First-principles data

Q: What does LAK on r2SCAN geometries give for a Ga atom (neighbours O at 1.86, 1.89, 1.92 and 2.04 Å; H at 1.82 Å; nearest metal Ga at 3.05 Å; 1.82 Å from the defect) at an O vacancy holding one H (charge -1; as H on metal; the missing O was bonded to 3 Ga; nearest metals Ga at 1.9 Å, Ga at 2.1 Å, Ga at 2.2 Å, Ga at 3.2 Å and Ga at 3.3 Å) in amorphous indium-gallium oxide (1:5 In:Ga) (remark: such values missed their lab check; a learned potential made the glass; metals trap two of the electrons, and in HSE06 such forms are almost never as stable as charge +1)?
A: The nuclear quadrupole coupling constant C_Q of ⁷¹Ga is -17.2 MHz and the quadrupolar asymmetry parameter ηQ is 0.74.

Q: What does r²SCAN give for a Ga atom (bonded to 5 O at 1.88 to 1.99 Å) in a-In–Ga–Zn–O with cation ratio In:Ga:Zn = 1:4:1 (undefected host, quenched structure no. 8) (remark: such values missed their lab check; a learned potential made the glass)?
A: The nuclear quadrupole coupling constant C_Q of ⁷¹Ga is 13.3 MHz and the quadrupolar asymmetry parameter ηQ is 0.27.

Q: What does r²SCAN give for a Ga atom (bonded to 4 O; to 5 O without the defect; 2.21 Å from the defect) at an O vacancy holding one H (charge +1; as H on metal; the missing O was bonded to 2 Ga and 2 Zn; nearest metals Ga at 2.2 Å, Zn at 2.4 Å, Ga at 2.4 Å, Zn at 2.6 Å and Ga at 3.5 Å) in amorphous gallium-zinc oxide (2:1 Ga:Zn) (remark: such values missed their lab check; a learned potential made the glass)?
A: The nuclear quadrupole coupling constant C_Q of ⁷¹Ga is -17.3 MHz and the quadrupolar asymmetry parameter ηQ is 0.55.

Task: estimate the r²SCAN result for a Ga atom (bonded to 5 O at 1.90 to 1.99 Å) in amorphous In-Ga oxide (In:Ga = 1:1) (defect-free, quenched sample 7) (remark: such values missed their lab check; a learned potential made the glass).
Answer: nuclear quadrupole coupling constant C_Q of ⁷¹Ga 19.8 MHz and quadrupolar asymmetry parameter ηQ 0.39

Q: What does LAK on r2SCAN geometries give for a Ga atom (bonded to 5 O; 3.26 Å from the defect) at an O vacancy holding one H (charge +1; as H on metal; the missing O was bonded to 3 In and 1 Zn; nearest metals In at 2.2 Å, In at 2.3 Å, Zn at 2.5 Å, In at 2.6 Å and Ga at 3.3 Å) in a-In–Ga–Zn–O with cation ratio In:Ga:Zn = 4:1:1 (remark: such values missed their lab check; a learned potential made the glass; the sign means little, as η is near 1)?
A: The nuclear quadrupole coupling constant C_Q of ⁷¹Ga is -16.1 MHz.

Task: estimate the r²SCAN result for a Ga atom (bonded to 5 O; 3.97 Å from the defect) at an O vacancy (charge +2; the missing O was bonded to 2 Ga and 1 Zn; nearest metals Zn at 2.1 Å, Ga at 2.4 Å, Zn at 2.9 Å, Ga at 2.9 Å and In at 3.1 Å) in amorphous InGaZnO4 (remark: such values missed their lab check; a learned potential made the glass).
Answer: nuclear quadrupole coupling constant C_Q of ⁷¹Ga -22.8 MHz and quadrupolar asymmetry parameter ηQ 0.62

Task: estimate the r²SCAN result for a Ga atom (bonded to 4 O; 2.86 Å from the defect) at an O vacancy holding one H (charge -1; as H on metal; the missing O was bonded to 2 In and 2 Ga; nearest metals In at 1.6 Å, In at 2.1 Å, Ga at 2.2 Å, Ga at 2.3 Å and Zn at 3.4 Å) in a-In–Ga–Zn–O with cation ratio In:Ga:Zn = 2:3:1 (remark: such values missed their lab check; a learned potential made the glass; metals trap two of the electrons, and in HSE06 such forms are almost never as stable as charge +1; the sign means little, as η is near 1).
Answer: nuclear quadrupole coupling constant C_Q of ⁷¹Ga -14.8 MHz and quadrupolar asymmetry parameter ηQ 0.98

Q: What does LAK on r2SCAN geometries give for a Ga atom (with a share of the trapped electrons; neighbours O at 1.82, 1.98 and 1.99 Å; nearest metal Ga at 2.42 Å; 1.44 Å from the defect) at an O vacancy (charge 0; the missing O was bonded to 3 Ga; nearest metals Ga at 1.4 Å, Ga at 1.6 Å, Ga at 2.3 Å, In at 3.2 Å and In at 3.7 Å) in amorphous indium-gallium oxide (1:2 In:Ga) (remark: such values missed their lab check; a learned potential made the glass; includes a lasting rearrangement of the glass)?
A: The nuclear quadrupole coupling constant C_Q of ⁷¹Ga is -31.0 MHz and the quadrupolar asymmetry parameter ηQ is 0.29.

Task: estimate the HSE06 on r2SCAN geometries result for a Ga atom (bonded to 4 O at 1.80 to 1.89 Å) in a-In–Ga–Zn–O with cation ratio In:Ga:Zn = 2:1:2 (undefected host, quenched structure no. 7) (remark: such values missed their lab check; a learned potential made the glass).
Answer: nuclear quadrupole coupling constant C_Q of ⁷¹Ga 15.9 MHz

Task: estimate the HSE06 on r2SCAN geometries result for a Ga atom (bonded to 6 O; 3.56 Å from the defect) at an O vacancy holding one H (charge -1; as H on metal; the missing O was bonded to 2 In and 2 Ga; nearest metals In at 1.6 Å, In at 2.0 Å, Ga at 2.2 Å, Ga at 3.0 Å and Ga at 3.3 Å) in amorphous indium-gallium oxide (2:1 In:Ga) (remark: such values missed their lab check; a learned potential made the glass; it may ionize in a larger cell; metals trap two of the electrons, and in HSE06 such forms are almost never as stable as charge +1; includes a lasting rearrangement of the glass).
Answer: nuclear quadrupole coupling constant C_Q of ⁷¹Ga 24.4 MHz

Q: What does HSE06 on r2SCAN geometries give for a Ga atom (bonded to 4 O; 3.03 Å from the defect) at an O vacancy (charge +2; the missing O was bonded to 3 Ga; nearest metals Ga at 1.9 Å, Ga at 2.6 Å, Ga at 2.8 Å, Ga at 3.0 Å and Ga at 3.0 Å) in amorphous Ga-Zn oxide (Ga:Zn = 5:1) (remark: such values missed their lab check; a learned potential made the glass; includes a lasting rearrangement of the glass)?
A: The nuclear quadrupole coupling constant C_Q of ⁷¹Ga is 22.9 MHz.

Q: What does HSE06 on r2SCAN geometries give for a Ga atom (bonded to 4 O; 3.70 Å from the defect) at an O vacancy holding one H (charge -1; as H on metal; the missing O was bonded to 1 Ga and 3 Zn; nearest metals Zn at 1.8 Å, Zn at 1.9 Å, Zn at 1.9 Å, Ga at 2.3 Å and Zn at 3.2 Å) in amorphous Ga-Zn oxide (Ga:Zn = 1:2) (remark: such values missed their lab check; a learned potential made the glass; metals trap two of the electrons, and in HSE06 such forms are almost never as stable as charge +1; the sign means little, as η is near 1)?
A: The nuclear quadrupole coupling constant C_Q of ⁷¹Ga is -13.7 MHz.

Task: estimate the r²SCAN result for a Ga atom (bonded to 4 O; 2.84 Å from the defect) at interstitial H (charge -1; as H on metal; nearest metals Ga at 1.6 Å, In at 2.6 Å, Ga at 2.7 Å, Zn at 2.7 Å and Ga at 2.8 Å) in a-In–Ga–Zn–O with cation ratio In:Ga:Zn = 2:1:1 (remark: such values missed their lab check; a learned potential made the glass; usually not the lowest form at this charge).
Answer: nuclear quadrupole coupling constant C_Q of ⁷¹Ga -18.8 MHz and quadrupolar asymmetry parameter ηQ 0.52

Q: What does HSE06 on r2SCAN geometries give for a Ga atom (bonded to 5 O; 2.39 Å from the defect) at an O vacancy holding two H (charge 0; as two H on metals; the missing O was bonded to 3 Ga; nearest metals Ga at 1.8 Å, Ga at 1.9 Å, Ga at 2.0 Å, Ga at 2.8 Å and Ga at 3.2 Å) in a-Ga2O3 (remark: such values missed their lab check; a learned potential made the glass)?
A: The nuclear quadrupole coupling constant C_Q of ⁷¹Ga is -17.9 MHz.

Task: estimate the HSE06 on r2SCAN geometries result for a Ga atom (bonded to 4 O at 1.82 to 1.89 Å) in a-In–Ga–Zn–O with cation ratio In:Ga:Zn = 2:1:3 (undefected host, quenched structure no. 5) (remark: such values missed their lab check; a learned potential made the glass; the sign means little, as η is near 1).
Answer: nuclear quadrupole coupling constant C_Q of ⁷¹Ga 15.1 MHz

Task: estimate the r²SCAN result for a Ga atom (bonded to 4 O and 1 H; to 4 O without the defect; 1.88 Å from the defect) at interstitial H (charge -1; as H on metal; nearest metals Zn at 1.7 Å, Ga at 1.9 Å, Zn at 2.4 Å, Ga at 2.5 Å and In at 3.4 Å) in amorphous In-Ga-Zn oxide (In:Ga:Zn = 1:2:1) (remark: such values missed their lab check; a learned potential made the glass; usually not the lowest form at this charge).
Answer: nuclear quadrupole coupling constant C_Q of ⁷¹Ga -20.9 MHz and quadrupolar asymmetry parameter ηQ 0.60

Q: What does HSE06 on r2SCAN geometries give for a Ga atom (bonded to 4 O and 1 H; to 5 O without the defect; 2.06 Å from the defect) at an O vacancy holding one H (charge +1; as H on metal; the missing O was bonded to 1 Ga and 3 Zn; nearest metals Zn at 1.7 Å, Zn at 2.0 Å, Ga at 2.1 Å, Zn at 2.9 Å and Ga at 3.4 Å) in amorphous Ga-Zn oxide (Ga:Zn = 1:1) (remark: such values missed their lab check; a learned potential made the glass)?
A: The nuclear quadrupole coupling constant C_Q of ⁷¹Ga is 29.3 MHz.

Q: What does HSE06 on r2SCAN geometries give for a Ga atom (bonded to 4 O at 1.82 to 1.89 Å) in amorphous indium-gallium oxide (3:1 In:Ga) (undefected host, quenched structure no. 7) (remark: such values missed their lab check; a learned potential made the glass; the sign means little, as η is near 1)?
A: The nuclear quadrupole coupling constant C_Q of ⁷¹Ga is -13.2 MHz.

Q: What does LAK on r2SCAN geometries give for a Ga atom (bonded to 4 O; 3.46 Å from the defect) at interstitial H (charge -1; as H on metal; nearest metals In at 1.8 Å, Zn at 2.1 Å, Ga at 2.7 Å, Zn at 3.1 Å and Ga at 3.5 Å) in amorphous In-Ga-Zn oxide (In:Ga:Zn = 3:2:1) (remark: such values missed their lab check; a learned potential made the glass; usually not the lowest form at this charge)?
A: The nuclear quadrupole coupling constant C_Q of ⁷¹Ga is 11.1 MHz.